First-principles data

## CuAu$_5$Ca$_6$ (space group Cmmm, #65), Cu$_{i}^{0}$ center, supercell size: 36 atoms, reference: pure elements
GGA-PBEsol results
formation enthalpy: 1.08 eV

## Y$_8$PTe$_4$Se$_3$ (space group R$\bar{3}$m, #166), He$_{i}^{0}$ center, supercell size: 32 atoms, reference: pure elements
r2SCAN+SOC results
remark: doubtful: it includes the strain energy of another functional's geometry
formation enthalpy: 1.65 eV

## ordered In$_{0.8}$Al$_{0.2}$N (space group Cm, #8), V$_{N}^{0}$ center (site 5 of 5), supercell size: 30 atoms, reference: pure elements
GGA-PBEsol results
formation enthalpy: 2.12 eV

## Ga$_4$Cu$_5$Mg$_2$ (space group Fmmm, #69), Cu$_{Mg}^{0}$ center, supercell size: 33 atoms, reference: pure elements
SevenNet-0 (machine-learned potential) results
formation enthalpy: 0.58 eV

## Zn8SSe7 (space group P3m1), neutral Se vacancy (site 7 of 7), 48-atom cell, from the pure elements
PET-OMat-S (machine-learned potential) results
formation enthalpy: 3.43 eV

## OsPbBaO$_6$ (space group P312, #149), Pb$_{i}^{0}$ center, supercell size: 27 atoms, reference: pure elements
HSE06 hybrid DFT results
formation enthalpy: -0.98 eV

## Y$_4$SiSe$_3$ (space group I4/mmm, #139), Si$_{Se}^{0}$ center (site 2 of 2), supercell size: 32 atoms, reference: pure elements
AM05 results
remark: doubtful: it includes the strain energy of another functional's geometry
formation enthalpy: 1.85 eV

## ordered In$_{0.2}$Al$_{0.8}$P$_{0.4}$As$_{0.6}$ (space group Cm, #8), V$_{P}^{0}$ center (next to 2 Al and 2 In), supercell size: 30 atoms, reference: pure elements
PET-OMat-S+D3(BJ) (machine-learned potential) results
formation enthalpy: 2.81 eV

## RbKMgH4 (space group I4mm), neutral Mg vacancy, 63-atom cell, from the pure elements
PBEsol+D3 results
remark: doubtful: it includes the strain energy of another functional's geometry
formation enthalpy: 5.88 eV

## MoZrO$_4$ (space group Cmmm, #65), V$_{Mo}^{0}$ center, supercell size: 24 atoms, reference: pure elements
r2SCAN meta-GGA results
formation enthalpy: 2.38 eV

## In3Ga2Al2As7 (space group P1), neutral As-on-Ga antisite (site 2 of 2), 28-atom cell, from the pure elements
r2SCAN meta-GGA results
formation enthalpy: 2.24 eV

## Cu$_8$Au$_3$ (space group C2/m, #12), V$_{Cu}^{0}$ center (site 3 of 4), supercell size: 33 atoms, chemical potential limit: Au-rich
GGA-PBEsol results
formation enthalpy: 0.89 eV

## CdHgZnS3 (space group Pmm2), neutral Cd-on-Zn antisite (site 1 of 2), 24-atom cell, from the pure elements
DFT-LDA results
formation enthalpy: 0.60 eV

## Mo$_4$W$_2$Ta (space group I4mm, #107), Ta$_{W}^{0}$ center (8-fold site), supercell size: 35 atoms, reference: pure elements
HSE06 hybrid DFT results
remark: doubtful: it includes the strain energy of another functional's geometry
formation enthalpy: -0.58 eV

## TiMoCN (space group P-3m1), neutral Ti vacancy (next to 6 N), 32-atom cell, from the pure elements
OFR2 results
remark: doubtful: it includes the strain energy of another functional's geometry
formation enthalpy: 2.59 eV

## monoclinic V$_6$C$_5$ (space group C2/m, #12), Vac$_{V}^{0}$ center (site 2 of 2), supercell size: 33 atoms, chemical potential limit: V-rich
r2SCAN meta-GGA results
formation enthalpy: 4.36 eV

## Zn$_2$CdS$_2$Se (space group P6$_3$mc, #186), V$_{S}^{0}$ center (next to 4 Zn), supercell size: 48 atoms, reference: pure elements
PET-OMat-S+D3(BJ) (machine-learned potential) results
formation enthalpy: 3.75 eV

## calcium strontium orthosilicate (SrCaSiO$_4$) (space group P2$_1$/m, #11), V$_{Si}^{0}$ center, supercell size: 28 atoms, reference: pure elements
HSE06 hybrid DFT results
remark: doubtful: it includes the strain energy of another functional's geometry
formation enthalpy: 11.77 eV

## Mg2HgZn3Te6 (space group P3m1), neutral Te vacancy (site 3 of 6), 36-atom cell, from the pure elements
MACE-MPA-0 (machine-learned potential) results
formation enthalpy: 1.04 eV

## AlRuZr (space group P31m, #157), Zr$_{Al}^{0}$ center, supercell size: 27 atoms, reference: pure elements
rev-vdW-DF2 results
remark: doubtful: it includes the strain energy of another functional's geometry
formation enthalpy: 1.05 eV

## CuGe (space group P6$_3$/mmc, #194), Cu$_{Ge}^{0}$ center, supercell size: 32 atoms, chemical potential limit: Ge-rich
GGA-PBEsol results
formation enthalpy: 0.66 eV

## Ni$_7$Fe (space group P4/mmm, #123), V$_{Ni}^{0}$ center (site 2 of 3), supercell size: 32 atoms, chemical potential limit: Fe-rich
r2SCAN meta-GGA results
formation enthalpy: 1.59 eV

## CoCaTeO$_6$ (space group P312, #149), V$_{O}^{0}$ center, supercell size: 27 atoms, reference: pure elements
r2SCAN meta-GGA results
formation enthalpy: 1.81 eV

## ZrHf$_2$Sc$_3$N$_6$ (space group C2/m, #12), Sc$_{Hf}^{0}$ center, supercell size: 36 atoms, reference: pure elements
HSE06 hybrid DFT results
remark: doubtful: it includes the strain energy of another functional's geometry
formation enthalpy: -0.70 eV